Calculated properties

formula & space group & experiment & theory & result \\
\hline
RbAtBr2 & R-3m & - & r2SCAN+rVV10 & distance to the next valence band 0.00 eV \\
CsAlP$_{2}$SeS$_{6}$ & C2 & - & r2SCAN+rVV10 shifted to the HSE06 gap & refractive index at 589 nm (perpendicular to the ab plane) 2.16; refractive index at 589 nm (along b) 2.34; refractive index at 589 nm (along a) 2.40 \\
Nb$_{3}$Mn$_{8}$Rh & P3m1 & - & r2SCAN & states at the Fermi level per eV per atom of its element (Nb 4d) 0.90; states at the Fermi level per eV per atom of its element (Mn 3d) 0.56; states at the Fermi level per eV per atom of its element (Rh 4d) 0.71 \\
K2NpO4(O2) & C2/m & - & r2SCAN & electron density of states mass 12 m_e; effective density of conduction states at 300 K 1e+21 per cm³; distance to the next conduction band of its spin 0.54 eV; distance to the conduction bottom of the other spin 0.60 eV; hole mass 3.8 m_e; hole density of states mass 4.8 m_e \\
MgHfRhGa & F-43m & - & r2SCAN & bulk modulus 130 GPa \\
Hg$_{3}$Tl$_{4}$S$_{2}$ & C2/m & - & r2SCAN+rVV10 & states at Fermi level with spin-orbit coupling 0.14 per eV per atom \\
FePd4PtP & P4/mmm & - & r2SCAN & mean Bader charge (Fe) 0.92 e; mean Bader charge (Pd) -0.10 e; mean Bader charge (Pt) -0.61 e; mean Bader charge (P) 0.07 e \\
V2NiPd6 & Fmmm & - & r2SCAN & field gradient Vzz (V) 1.14 ×10²¹ V/m²; field gradient's asymmetry (V) 0.46; quadrupole coupling size (V) 1.44 MHz; highest NQR line (V) 0.302 MHz; field gradient Vzz (Ni) -3.13 ×10²¹ V/m²; field gradient's asymmetry (Ni) 0.72 \\
RuZnSi4 & I4/mcm & - & r2SCAN & nearest neighbours (Si–Si) 2.41 Å; nearest neighbours (Ru–Zn) 2.44 Å \\
Ca$_{2}$FeAlAsO$_{3}$ & P4/nmm & - & r2SCAN & magnetic moment 0.00 μB/atom \\
RbUO$_{2}$(NO$_{3}$)$_{3}$ & R-3c & - & r2SCAN & electrons per atom (filled shells, N 2p) 1.8; band centre from the valence band top (filled shells, N 2p) -7.22 eV; electrons per atom (filled shells, O 2p) 4.4; band centre from the valence band top (filled shells, O 2p) -2.45 eV \\
C$_{12}$H$_{26}$Br$_{2}$CaN$_{6}$O$_{8}$ & P-1 & - & r2SCAN+rVV10 & formation energy -0.62 eV/atom \\
Zn$_{2}$Sn$_{3}$O$_{8}$ & P6$_{3}$mc & - & r2SCAN & formation energy -1.71 eV/atom \\
NiB & I4$_{1}$/amd & - & r2SCAN & electrons per atom (filled shells, Ni 3d) 8.7; band centre from the Fermi level (filled shells, Ni 3d) -2.87 eV; electrons per atom (filled shells, B 2p) 2.7; band centre from the Fermi level (filled shells, B 2p) -5.80 eV \\
CaBiGa2O6 & R3 & - & r2SCAN & hole mass (in the ab plane) 4.8 m_e; hole mass (along c) 36 m_e \\
hexagonal BaTiO$_{3}$ & - & BaTiO3 (P4mm): bulk modulus 161.92 GPa & r2SCAN & bulk modulus 156 GPa \\